compound, space group, system, functional, remark, defect formation energy [eV]
InGa2AlO6, R3, "neutral Li interstitial, 40-atom cell, from the pure elements", SevenNet-0 (machine-learned potential), -, -0.60
Mo4SSe7, No. 156, "neutral antisite selenium on the molybdenum sublattice (SeMo) (site 4 of 4), 36-atom cell, from the pure elements", MACE-MPA-0+D3(BJ) (machine-learned potential), -, 4.15
rock-salt CdO, -, "neutral hydrogen interstitial defect (H_i), 32-atom cell, Cd-rich", DFT (r2SCAN), doubtful: it includes the strain energy of another functional's geometry, 0.29
Ag3Cd, No. 194, "neutral cadmium vacancy defect (VCd), 24-atom cell, Ag-rich", DFT (PBEsol), -, 0.95